DFT results

ordered Zn0.5Hg0.5S0.5Se0.5 (R3m, no. 160) by PET-OMat-S (machine-learned potential) => bulk elastic modulus 52 GPa
Mg4PdZn (C2/m), +1% uniaxial strain along [010], other dimensions held by PBE => mean nearest-neighbour (NN) spacing 2.778 angstrom, shortest bond length from Pd to its first coordination sphere 2.761 angstrom, longest Pd–neighbour distance in the first coordination sphere 2.776 angstrom
B2 cesium auride, at 6 GPa by B3LYP => computed smallest valence-to-conduction band gap at the same k-point 1.598 eV
Sr3EuSi8 (R32) by PBE => ΔE_f -0.38 eV/atom
RuNbO4 (I-4m2, no. 119) by HSE06 => largest local spin magnetic moment μ_spin 0.646 Bohr magnetons
Si5C3 (Cm, no. 8) by PBEsol => average DOS within approximately ±0.2 eV of the Fermi level 0.121 states/eV per atom
Mn3Fe3Ni2 (P4mm, no. 99) by SevenNet-0 (machine-learned potential) => Voigt–Reuss–Hill shear modulus 90.82 GPa, VRH Young's modulus 244.5 GPa, elastic stiffness constant C11 305.6 GPa, elastic stiffness constant C12 237.4 GPa, elastic stiffness constant C13 241.0 GPa, elastic stiffness constant C33 340.8 GPa
ordered InTe0.5Se0.5, freestanding sheet by HSE06 => electron affinity χ 3.54 eV